Simulation summary

| Formula | Symmetry | System | Functional | Remark | Result | measured |
|---|---|---|---|---|---|---|
| trigonal Al2Mo3TiC2 | P3m1, No. 156 | boron substitutional on carbon (next to 3 Mo and 3 Ti), 1 in every 8 substituted | PET-OMat-S (machine-learned potential) | - | energy of substitution 0.57 eV | - |
| orthorhombic ordered W0.5Mo0.5Si2 | Cmmm, No. 65 | - | MACE-MPA-0 (machine-learned potential) | - | Voigt–Reuss–Hill shear modulus 188.0 GPa; Hill Young's modulus E_H 459.9 GPa | - |
| monoclinic Sb3GaSeS3Te2 | Cm, No. 8 | - | rev-vdW-DF2 | doubtful: the gap is so narrow that the bands may be inverted | CBM effective mass 0.23 m_0 | - |
| monoclinic ordered W0.5Mo0.5O3 | Pm, No. 6 | tantalum substitutional on tungsten, 1 in every 4 substituted | rev-vdW-DF2 | - | net μ_spin per cell 1 μB; largest local magnetic moment (spin contribution) 0.474 μB | - |
| monoclinic Zn2Cd4TeS5 | C2, No. 5 | - | LDA | - | ΔE_f -0.65 eV/atom | - |
| monoclinic BiSn3Ni3(010) slab | Cm, No. 8 | thickness t = 6.1 Å | PBEsol | - | surface energy γ 1.11 J m⁻² | - |
| monoclinic ordered Mg0.25Zn0.75O(010) slab | Cm, No. 8 | thickness t = 8.1 Å | RPBE | - | valence band maximum below the vacuum level 5.41 eV | - |
| GaMn | - | film with its surfaces parallel to the (101) planes, approximately 9 Å thick, {111} in cubic notation, with mercury replacing the outermost gallium | PBEsol | - | work function Φ 4.66 eV | - |
| orthorhombic AlB2N3 | Cmc21, No. 36 | - | GW (G0W0 from PBE) | - | computed energy band gap 6.47 eV | - |
| orthorhombic dicobalt arsenide (Co2As) | Pnma, No. 62 | - | PET-OMat-S (machine-learned potential) | - | ΔE_f -0.13 eV/atom | Co2As (phase not stated): formation enthalpy = -13.5 kcal/mol (298 K) |
| ordered PbSe0.625S0.375 | - | ultrathin sheet | HSE06@PBE | - | valence band maximum below the vacuum level 4.79 eV | - |
| cubic ordered Mg0.75Zn0.25S | P-43m, No. 215 | - | LDA | - | E_mix (ref. ZnS and MgS, both F-43m) 19.99 meV per atom | - |